crystalline HfYN₂ gate on amorphous HfO₂, with 4.5 O/nm² at the interface; DFT (r2SCAN) (remark: a learned potential made the glass; this method failed its lab check); effective gate work function φm,eff: 3.984 eV
RuAl(110)–YAlO₃(100) interface; r2SCAN+rVV10 with HSE06 band edges; electron barrier height: 3.05 eV
Sn in place of Ge at the interface of NiGe(101) on Ge(111), 1.79×10¹⁴ per cm²; DFT (r2SCAN) (remark: an idealized interface; this method failed its lab check); Schottky barrier height for electrons: 0.24 eV; hole Schottky barrier height: 0.12 eV
tetragonal SrO₂(001)/cubic SnTe(100); r2SCAN+rVV10; work of separation: 0.40 J/m2; shortest interatomic distance across the interface: 3.04 Å; interface dipole barrier: -0.36 eV
hexagonal Ti(0001)/cubic NiO(100); r2SCAN+rVV10; shortest interatomic distance across the interface: 1.96 Å
WB on a diamond(111) substrate; r2SCAN with HSE06 band edges (remark: this method failed its lab check); electron barrier height: 4.68 eV; hole barrier height: 0.61 eV
V₃Pd on a diamond(111) substrate; DFT (r2SCAN); energy per unit interface area: 3.17 J/m2
amorphous La₀.₇Ta₀.₃O₁.₅₄N₀.₁₇/GaN heterojunction; r2SCAN with hybrid band edges (remark: a learned potential made the glass); VBO (barrier for holes from GaN into La₀.₇Ta₀.₃O₁.₅₄N₀.₁₇): 0.216 eV
vertical HfNI/ZrNBr heterostructure of monolayers; r2SCAN+rVV10 with HSE06 band edges (remark: this method failed a lab check: barrier for holes); valence-band offset (ZrNBr minus HfNI): -1.801 eV
1L-BiOCl contacted by PtTe₂; r2SCAN+rVV10; unrelaxed work of separation W_sep: 0.218 J/m2; interfacial separation d_int: 3.411 Å; work function Φ of the contact: 4.393 eV; vacuum level shift on adding the 2D layer: 0.111 eV
ZrIr2 on c-BN(001); r2SCAN with HSE06 band edges (remark: this method failed its lab check); electron barrier height: 3.38 eV; hole barrier height: 2.40 eV
P-31m Ta2N(0001) on I-42d CuBSe2(103); r2SCAN+rVV10 (remark: this method failed a lab check: work of separation); work of separation: 2.94 J/m2